Calculated properties

PdNi4S8 (F-43m, No. 216), (001) slab, 4.7 Å film
functional: HSE06
calculated band gap E_g: 0.55 eV

V2IrCoGe2 (Pm, No. 6), vanadium-site tungsten (W_V) (site 2 of 8), 1 in 16
functional: PBEsol
substitution energy: 1.10 eV

Fe5CoNi4 (P4/m, No. 83), (110) slab, 7.9 Å film
functional: r²SCAN
magnetic moment: 1.99 Bohr magnetons per atom

YRuAl11 (P-1, No. 2), neutral aluminum monovacancy (VAl) (next to 12 Al, 1 Ru and 1 Y), 26-atom cell
functional: r²SCAN+SOC
D(E) averaged from about 0.4 eV below to about 0.4 eV above E_F: 0.368 states/eV per atom

Ag2SnSiTe4 (Fmm2, No. 42), neutral silver interstitial (Ag_i), 32-atom cell, from the pure elements
functional: HSE06
remark: doubtful: it includes the strain energy of another functional's geometry
E_form: 1.14 eV

NbRhCo4 (F-43m, No. 216), neutral cobalt antisite on the rhodium site (CoRh), 24-atom cell
functional: r²SCAN
D(E) averaged from about 0.4 eV below to about 0.4 eV above E_F: 1.018 states/eV per atom
spin polarization near the Fermi level: -59.82 %
total spin moment m_s of the cell: 28.06 Bohr magnetons
highest spin moment of any atom: 1.848 Bohr magnetons

Ag2ZnSnS3Te (P1, No. 1)
functional: mBEEF
calculated largest gap near E_F: 0.377 eV
calculated energy gap between occupied and unoccupied states: 0.377 eV

RuSn2 (I4/mcm, No. 140), (100) slab, 15.9 Å film
functional: HSE06
remark: doubtful: it includes the strain energy of another functional's geometry
surface energy σ: 1.27 J m⁻²

Y3Cu7Zn2 (C2/m, No. 12)
functional: r²SCAN
lattice parameter a: 8.966 Å
length of lattice vector b: 5.176 Å
c-axis length: 8.782 Å

LaZnAsN (R3m, No. 160), (11-20) slab, 5.9 Å film
functional: HSE06
remark: doubtful: it includes the strain energy of another functional's geometry
surface energy σ: 0.80 J m⁻²

Cd3Hg3S5Te (Cm, No. 8), neutral sulfur monovacancy (VS) (site 3 of 3), 36-atom cell, from the pure elements
functional: HSE06
remark: doubtful: it includes the strain energy of another functional's geometry
E_form: 2.05 eV

Sc3MnN (R-3c, No. 167)
functional: HSE06
calculated band gap E_g: 0.00 eV

NaBaNb2O6 (P4/mmm, No. 123), barium-site strontium (SrBa), 16.7% Sr
functional: r²SCAN
lattice parameter a: 5.687 Å
c-axis length: 4.029 Å
⟨d_NN⟩ (dopant site, 12-fold coordination): 2.805 Å
per-atom volume change ΔV/V_0: -0.420 %

Y4CoAg (C2/c), (100) surface, 8.1 Å film
functional: PBEsol+DMFT
largest screened d-shell local moment in the paramagnetic phase: 0.065 Bohr magnetons
maximum equal-time d-shell moment: 1.378 Bohr magnetons
quasi-particle mass in units of the bare band mass: 1.031

HfSnPtSe6, sheet
functional: HISS
ionization energy: 6.60 eV

PdIn2 (I4/mcm, No. 140), (100) slab, 6.5 Å film
functional: PBEsol
surface energy σ: 0.98 J m⁻²

HfTaTi2Se8 (Cm, No. 8), two-dimensional structure, 2 layers
functional: rVV10
D(E) averaged from about 0.2 eV below to about 0.2 eV above E_F: 0.437 states/eV per atom

NiAs-type titanium monoselenide, titanium-site ruthenium (RuTi), 1 in 18
functional: PET-OMat-S (machine-learned potential)
substitution energy: 2.36 eV

Ca2PbI6 (P-31m, No. 162), two-dimensional structure, 2 layers
functional: vdW-DF3-opt1
EA: 3.22 eV

Bi2CuO4 (P4/ncc), Se substituting for O, 1 in 16
functional: r²SCAN
remark: not the ground state
c-axis length: 5.959 Å
mean nearest-neighbor distance d_NN of the dopant site: 2.339 Å
per-atom volume change ΔV/V_0: 5.601 %

NbW3S5Te3 (P3m1), P substituting for S (site 3 of 5), 1 in 15
functional: r²SCAN+D3(BJ)
lattice parameter a: 3.341 Å
c-axis length: 25.70 Å
⟨d_NN⟩ (dopant site, 3-fold coordination): 2.446 Å
per-atom volume change ΔV/V_0: -0.437 %

Tl2PdHgCl6 (C2/m), (010) surface, 10.2 Å film
functional: rSCAN
EA: 4.83 eV

Ba2NiCu (R3m, No. 160), neutral copper antisite on the nickel site (CuNi), 28-atom cell, from the pure elements
functional: PBEsol
E_form: -0.07 eV

TaNbMnB4 (Imm2), (010) surface, 4.8 Å film
functional: PBEsol
calculated band gap E_g: 0.00 eV

InAuCuBi (P3m1, No. 156)
functional: PET-MAD-S 1.6 (machine-learned potential)
cell volume per atom: 21.8 Å³ per atom

MgY2Sc (P4mm, No. 99), neutral magnesium interstitial (Mg_i), 32-atom cell, from the pure elements
functional: r²SCAN
E_form: 1.56 eV

RuSeTe (P213, No. 198), (001) slab, 12.3 Å film
functional: MS0
EA: 4.16 eV

Y3InO (P63/mmc, No. 194), yttrium-site lanthanum (LaY), 16.7% La
functional: AM05
D(E) averaged from about 0.4 eV below to about 0.4 eV above E_F: 0.842 states/eV per atom

Pt9CuSn2 (P4/mmm, No. 123), platinum-site gold (AuPt) (site 4 of 4), 1 in 18
functional: r²SCAN
D(E) averaged from about 0.4 eV below to about 0.4 eV above E_F: 0.679 states/eV per atom

Zn8SSe7 (R3m), neutral S-on-Se antisite (site 7 of 7), 48-atom cell, from the pure elements
functional: SOGGA11
remark: doubtful: it includes the strain energy of another functional's geometry
E_form: -0.14 eV

SrAuZn (Pnma, No. 62)
functional: r²SCAN
cell volume per atom: 23.7 Å³ per atom

Ag2Ga2Se3Po (C2), neutral Se vacancy (site 1 of 2), 32-atom cell, from the pure elements
functional: PBEsol
E_form: 1.56 eV